Simulation summary

Calculations on the ligand transfer F* + Ga(NMe2)3 → NMe2* + GaF(NMe2)2, which hands NMe2 to a top Al atom (originally bonded to 5 F) on α-AlF3(01-12) at its fivefold site (1.92 nm² cell) with HSE06-D3(BJ)//r²SCAN+rVV10 (remark: not checked against measurements) yield an E<sub>ads</sub> before reaction (negative = bound) of -3.15 eV, a ΔE from separated reactants to adsorbed products, prior to desorption of -2.17 eV and a ΔE<sub>rxn</sub> (separated reactants → separated products, lowest-energy surface configuration found) of 0.54 eV. With HSE06, we obtain for Ba at the Al position (Ba<sub>Al</sub>) in tetragonal ordered In<sub>0.5</sub>Al<sub>0.5</sub>P (P-4m2) (Δμ<sub>i</sub> = 0 for all elements, relative to the elemental phases) (remark: not checked against measurements) a defect formation energy E^f for a mid-gap Fermi level of 1.62 eV, an energetically most favorable charge state, Fermi level halfway between VBM and CBM of -1 e, a defect formation energy at the valence band maximum (q = +2) of 1.85 eV, a defect formation energy at the valence band maximum (q = 0) of 2.08 eV and a defect formation energy at the valence band maximum (q = -1) of 2.75 eV. Calculations on a C atom (in C3H9Si; bonded to 3 H and Si; C-Si 1.88 Å) of reacted SiMe3Cl (split into C3H9Si (on N) and Cl (on Si)) on clean β-Si<sub>3</sub>N<sub>4</sub>(10-10) slab (adsorption density 0.76 nm⁻²) with r²SCAN+rVV10 (remark: other products may be lower) yield a bond distance R(C–H) of 1.09 Å and a z − z(top heavy atom of the adsorbate-free surface) of 2.5 Å. Calculations on B in place of one Ni atom 1.4 Å below the Al-terminated NiAl(100) surface (B relaxes off the site) with r²SCAN+rVV10 on rescaled rev-vdW-DF2 geometries (remark: the same calculation in rev-vdW-DF2 missed its lab check on pure metals) yield a ΔE<sub>seg</sub> (this site minus the equivalent site at 4.3 Å depth) of -1.83 eV. With r2SCAN, we obtain for heavily Zn-doped GaAlAs<sub>2</sub> (P-4m2) with 3.12% substitution on the Ga sublattice (3.4×10²⁰ cm⁻³) (ordered alloy phase, neutral dopant superlattice, r2SCAN cell parameters of the undoped host, -42m symmetry at the dopant) (remark: not checked against measurements) a mean NN distance d<sub>NN</sub> of Zn of 2.446 Å, a shift of Zn away from its nominal lattice site of 0.00 Å and an average nearest-neighbor distance of the replaced atom in the undoped crystal of 2.460 Å. With r²SCAN+rVV10, we obtain for a shorted ferroelectric capacitor with P4mm KNbO<sub>3</sub>(001) meeting the terminal Rh plane of RhAl(001) at both interfaces (16 cation planes thick, ending in NbO<sub>2</sub> below and KO above, CsCl-type RhAl strained to fit the film, abrupt single-domain model, polarized toward the top interface) (remark: the same calculation in HSE06 missed its lab check; the electrode is strained by up to 5.6%; sensitive to the k-mesh; carriers spilled into the film in r2SCAN+rVV10, so barriers and fields reflect a pinned band edge, not the interface) a Φ<sub>n</sub> (P pointing away from the interface) of -0.02 eV, an electron barrier Φ<sub>e</sub> at the interface with positive bound polarization charge of -0.24 eV, a hole Schottky barrier height with polarization pointing away from the interface of 2.00 eV and a φ<sub>Bp</sub> at the interface where P points from the film into the electrode of 2.22 eV. With PBE0-D3(BJ)/SMD//B3LYP-D4, we obtain for the aqueous cleavage of the Si-O bond of Si(SiH3)3-OH (a cluster model of silicon) by F⁻ (associative pathway, 3 additional explicit waters, etchant concentration 1 mol/L) (remark: this method missed its lab check; rough, as its top isn't a saddle) a log10 of the Eyring rate constant per bond (s⁻¹) at 25 °C and 1 M etchant of -2.5. With HSE06 (partly with r²SCAN force constants) + T-matrix and Boltzmann transport, we obtain for Ni at the Al position (Ni<sub>Al</sub>) in aluminium nitride (defect charge -2, spin moment 1 μ<sub>B</sub>, scattering by free carriers excluded, direction-averaged) (remark: the same calculation in r2SCAN missed its lab check on dopants that give free carriers; the defect's scattering is probably a little low; leaves out scattering by the defect's spin or reorientation; rough, as an atom is too loosely held to be harmonic) a n<sub>defect</sub> for a 10% reduction in κ<sub>L</sub> at room temperature of 4.8e+18 per cm³ and a n<sub>defect</sub> for a 50% reduction in κ<sub>L</sub> at room temperature of 5.8e+19 per cm³. Calculations on an In atom (neighbours O at 2.11, 2.12, 2.14 and 2.19 Å; H at 1.82 Å; nearest metal Zn at 2.95 Å; 1.82 Å from the defect) at interstitial H (charge -1; as H on metal; nearest metals In at 1.8 Å, Zn at 2.0 Å, Ga at 2.7 Å, In at 2.8 Å and Zn at 2.9 Å) in amorphous phase of In-Ga-Zn-O with 3:1:2 cation stoichiometry with r²SCAN ΔSCF (remark: not checked against measurements; a learned potential made the glass; usually not the lowest form at this charge; includes a lasting rearrangement of the glass; without the cell's charged background, about 0.2 eV higher per unit of positive charge) yield an In 3d core-level binding energy shift relative to the In average in the defect-free film of -0.13 eV. With r²SCAN-D4//ωB97X-D3(BJ), we obtain for the gas-phase dissociative electron attachment e⁻ + Si(OMe)3(dmae) → Si(OMe)3⁻ + dmae (dmae: 2-dimethylaminoethoxo) (remark: not checked against measurements) a thermodynamic threshold energy at 0 K of 3.56 eV. With RPBE on r²SCAN+rVV10 geometries, we obtain for a short-circuited Mo(110)/Hf<sub>0.5</sub>Zr<sub>0.5</sub>O<sub>2</sub>(001)/Mo(110) capacitor with a polar Pca2_1 film (8 cation planes thick, ordered alloy, bcc Mo strained to fit the film, abrupt single-domain model, polarization counted from cubic fluorite, with 1/2 O removed and 1/2 N added for each outermost cation at its top interface, polarized toward the top interface) (remark: not checked against measurements) a through-thickness electric field in the film (positive along P, negative against it) of -0.7 MV/cm. With r²SCAN+rVV10, we obtain for the ligand transfer F* + TiCl4 → Cl* + TiFCl3, which hands Cl to a top Zr atom (originally bonded to 6 F; already with 1 Cl in place of as many F) on β-ZrF4(100) (1.54 nm² cell) a d(Cl–Zr) of the new bond in the product of 2.44 Å. Calculations on an added Au atom in a-Si<sub>3</sub>N<sub>4</sub> (q = +1, average of the lowest-energy sites of the cells) with r2SCAN (remark: this method missed its lab check; a learned potential made the glass; the guest binds to a flaw of the glass in some cells) yield a d<sub>min</sub>(Au–X), X = any neighbouring atom of 2.04 Å. Calculations on the MoF<sub>6</sub>* → MoF<sub>5</sub>* + F* step on Si-terminated t-MoSi<sub>2</sub>(112) at a CH<sub>3</sub> precoverage of 6.5 nm⁻² (1.24 nm² surface supercell) with harmonic transition-state theory on r²SCAN+rVV10//rev-vdW-DF2 (remark: the same calculation in rev-vdW-DF2 missed its lab check on clean surfaces' barriers; the surface itself rearranges; the layer rearranges into a higher form than its reference, and a lower one may exist; the layer has a lower arrangement that the search missed; the saddle has no imaginary mode on a rigid slab; may include a further rebuilding of the surface; the saddle is mainly another motion than the bond's breaking; may be too fast, as any rise to the separated fragments isn't counted) yield a log10 of the forward rate constant in s⁻¹ at 200 °C of 6.6, a log10 of the forward rate constant in s⁻¹ at 300 °C of 7.6 and a log10 of the forward rate constant in s⁻¹ at 400 °C of 8.3. With r²SCAN ΔSCF on r²SCAN+rVV10 geometries, we obtain for a surface O atom (bonded to H and 2 La; donating an H bond to O; 0.1 Å above the adsorbate-free surface's top heavy atom) beside the adsorbed product of the step O-Zr(NEtMe)3* + H2O → O-Zr(NEtMe)2(OH)* + HNEtMe (earlier: Zr(NEtMe)4 binds at O-H and loses NEtMe as HNEtMe) on hydroxyl-covered hexagonal La<sub>2</sub>O<sub>3</sub>(0001) bearing 10.0 OH groups per square nanometer (adsorption density 0.83 nm⁻²) (remark: its lab check passed, but had no case like this; one of several forms of this termination; the surface is metastable, as it has a lower form; the substrate's O line converged slowly; the product may have lower forms; a little less sure, as it converged slowly) an O 1s relative binding energy (substrate line set to zero) of 1.39 eV and an O 1s core-level shift from the substrate line (final-state part only) of 1.18 eV. With r²SCAN+rVV10, we obtain for the reaction B-O + H2S → B-SH + H-O of one molecule with one B-O bond in BPSG oxide with atomic ratios B/Si = 3/14 and P/Si = 2/14 (simulation cell Si<sub>28</sub>B<sub>6</sub>P<sub>4</sub>O<sub>75</sub>) (local geometry of one site picked for a low-energy final state: 1.36 Å bond from the attacked B (3 O ligands) to the leaving O (bound to 1 B and 1 Si, 149° apart)) (remark: this method missed its lab check on reaction energies; the glass is a bond-switching model; other bonds change too) a reaction Gibbs energy at 25 °C and 1 bar partial pressure of each gas of 0.50 eV, a reaction Gibbs energy at 400 °C and 1 bar partial pressure of each gas of 1.11 eV and a reaction Gibbs energy at 900 °C and 1 bar partial pressure of each gas of 1.86 eV. With r²SCAN on HSE06 geometries, we obtain for Ti at the Hf position (Ti<sub>Hf</sub>) in orthorhombic hafnium dioxide (Pca2<sub>1</sub>) (charge -1, spin 1/2, about C1 symmetry, nucleus: O with 2 Hf at 2.01 to 2.10 Å and 1 Ti at 2.11 Å, 2.11 Å from the atom with the most spin) (remark: the electron may be partly the host's own; in a test radical the isotropic part was over 25% off the all-electron value) an isotropic ¹⁷O hyperfine constant A<sub>iso</sub> of 1.07 MHz and an axial component of the ¹⁷O hyperfine tensor, (A∥ − A<sub>iso</sub>)/2 of -1.27 MHz. With TASK on r²SCAN+rVV10 geometries, we obtain for the Mo(110)/w-Al<sub>0.67</sub>Sc<sub>0.33</sub>N(0001)/Mo(110) capacitor in short circuit (8 cation planes thick, ordered alloy with zigzag chains of the rarer cation, bcc Mo strained to fit the film, abrupt single-domain model, with Ta in place of the metal of the electrode's first plane at its top interface, polarized away from the top interface) (remark: the same calculation in HSE06 missed its lab check) a Φ<sub>n</sub> (P pointing away from the interface) of 1.03 eV, an electron barrier Φ<sub>e</sub> at the interface with positive bound polarization charge of 1.83 eV, a hole Schottky barrier height with polarization pointing away from the interface of 2.98 eV and a φ<sub>Bp</sub> at the interface where P points from the film into the electrode of 2.18 eV. With r2SCAN, we obtain for interstitial Br in RuAl (Pm-3m) (under 1 bar of Br2, if no compound forms) (remark: not checked against measurements; the small cell strains the interstitial, raising its energy) a log10 of the bromine solubility (atoms per host atom) at 100 °C of -99.2, a log10 of the bromine solubility (atoms per host atom) at 400 °C of -57.3 and a log10 of the bromine solubility (atoms per host atom) at 800 °C of -37.8. With ωB97X-D3(BJ), we obtain for the gas-phase oxidative addition Ru(cod)(CO)2 + SiH2Cl2 → Ru(SiH2Cl)(cod)Cl(CO)2 (cod: 1,5-cyclooctadiene) a Ru Hirshfeld charge (product) of 0.26 e. Calculations on H at an interstitial site in amorphous In-Al-Zn oxide (In:Al:Zn = 3:1:2 at. ratio) (-1 charge state, OH with O bonded to Al×2 (1.77/1.95 Å), d(H···O) = 1.69 Å to the next O) with r2SCAN (remark: a learned potential made the glass; this method's wavenumbers just missed their lab check) yield an O-H stretching vibration wavenumber without anharmonic correction of 3329 cm⁻¹, an O–H bond distance of 0.981 Å and a Bader charge on H of 0.60 e. Calculations on the rupture of the Si–N linkage of Si(NH<sub>2</sub>)<sub>3</sub>–NH<sub>2</sub> (a molecular model of silicon nitride) on reaction with the F⁻ ion in water (associative pathway, 4 additional explicit waters, etchant concentration 1 mol/L) with DLPNO-CCSD(T)/CBS//B3LYP-D4 plus ωB97M-V/SMD solvation (remark: this method missed its lab check; the change with temperature is unreliable; ωB97M-V's Si-N barriers are far below those from measured etch rates) yield a log10 of the Eyring rate constant per bond (s⁻¹) at 80 °C and 1 M etchant of 2.7. Calculations on a bilayer of BiTeCl (Te-Bi-Cl from the bottom) in AbC AbC stacking (registry given bottom first, anions in caps) with LDA (remark: not checked against measurements) yield a vertical distance between the nearest atomic planes of adjacent layers of 2.789 Å, a ΔV (top vacuum − bottom vacuum) of -1717.1 mV, an interlayer shear frequency ω<sub>S</sub> in the rigid-layer model of 15.6 cm⁻¹ and a layer-breathing phonon frequency with the layers treated as rigid of 24.5 cm⁻¹. With RPBE//r²SCAN+rVV10, we obtain for the ligand transfer F* + Zn(CH3)2 → CH3* + ZnF(CH3), which hands CH3 to a top Al atom (originally bonded to 2 O and 2 F) on amorphous Al2O3 with 7.2 F per nm² (1.11 nm² cell) (remark: not checked against measurements; one patch of a glass that a learned potential made; the surface is metastable, as it has a lower form) an energy of the deepest well located, relative to the separated reactants of -0.17 eV and a ΔE from the most strongly bound state found to the isolated products of 0.88 eV.